DFT results

PET-MAD-S 1.6+D3(BJ) (machine-learned potential) run on Li4HF3 [No. 221] finished: bulk modulus = 68 GPa
SevenNet-0 (machine-learned potential) run on AlSc7N8 [R-3m] finished: bulk modulus = 193 GPa